amorphous In-Ga-Zn-O (In:Ga:Zn = 2:1:3), O atom (bonded to 1 In, 1 Ga and 1 Zn; 3.43 Å from the defect) at interstitial H (charge +1; as a hydroxyl; nearest metals In at 2.5 Å, In at 2.7 Å, In at 2.8 Å, Zn at 2.9 Å and Zn at 3.1 Å) by LAK on r²SCAN geometries (remark: such values missed their lab check; a learned potential made the glass) → ¹⁷O quadrupole coupling constant (C_Q) 4.23 MHz
amorphous Ga-Zn oxide (Ga:Zn = 5:1), O atom (bonded to 3 Ga at 1.84 to 1.91 Å), defect-free, quenched sample 8 by r²SCAN with semicore states (remark: such values missed their lab check; a learned potential made the glass) → ¹⁷O quadrupole coupling constant (C_Q) 4.25 MHz
In-Ga-O in the amorphous phase (In:Ga at. ratio 2:1), O atom (bonded to 2 In and 2 Ga; 3.32 Å from the defect) at interstitial H (charge -1; as H on metal; nearest metals In at 1.9 Å, In at 2.3 Å, Ga at 3.0 Å, Ga at 3.1 Å and In at 3.2 Å) by r2SCAN (remark: such values missed their lab check; a learned potential made the glass; usually not the lowest form at this charge) → ¹⁷O quadrupole coupling constant (C_Q) -2.31 MHz, asymmetry η<sub>Q</sub> of the quadrupole coupling tensor 0.59
amorphous In-Ga oxide (In:Ga = 1:5), O atom (bonded to 1 In and 2 Ga; 2.79 Å from the defect) at an O vacancy (charge +2; the missing O was bonded to 3 Ga; nearest metals Ga at 2.2 Å, Ga at 2.6 Å, Ga at 2.9 Å, Ga at 3.1 Å and Ga at 3.1 Å) by HSE06 on r²SCAN geometries (remark: such values missed their lab check; a learned potential made the glass) → ¹⁷O quadrupole coupling constant (C_Q) 5.97 MHz
In-Ga-O in the amorphous phase (In:Ga at. ratio 1:2), O atom (bonded to 2 In and 1 Ga; 3.59 Å from the defect) at an O vacancy (charge +2; the missing O was bonded to 2 In and 1 Ga; nearest metals Ga at 2.0 Å, In at 2.1 Å, In at 2.5 Å, In at 3.0 Å and In at 3.2 Å) by r2SCAN (remark: such values missed their lab check; a learned potential made the glass) → ¹⁷O quadrupole coupling constant (C_Q) 5.21 MHz, asymmetry η<sub>Q</sub> of the quadrupole coupling tensor 0.25
In-Ga-O in the amorphous phase (In:Ga at. ratio 3:1), O atom (bonded to 3 In; 3.39 Å from the defect) at interstitial H (charge -1; as a hydroxyl; nearest metals In at 2.6 Å, In at 2.6 Å, In at 2.9 Å, In at 3.2 Å and In at 3.5 Å) by HSE06 on r²SCAN geometries (remark: such values missed their lab check; a learned potential made the glass; metals trap two of the electrons, and in HSE06 such forms are almost never as stable as charge +1) → ¹⁷O quadrupole coupling constant (C_Q) 7.03 MHz
amorphous In-Zn oxide (In:Zn = 2:1), O atom (bonded to 3 In and 1 Zn; 3.57 Å from the defect) at an O vacancy (charge 0; the missing O was bonded to 1 In and 3 Zn; nearest metals Zn at 1.9 Å, In at 2.2 Å, Zn at 2.3 Å, Zn at 2.3 Å and In at 3.3 Å) by LAK on r²SCAN geometries (remark: such values missed their lab check; a learned potential made the glass; includes a lasting rearrangement of the glass; the sign means little, as η is near 1) → ¹⁷O quadrupole coupling constant (C_Q) 1.26 MHz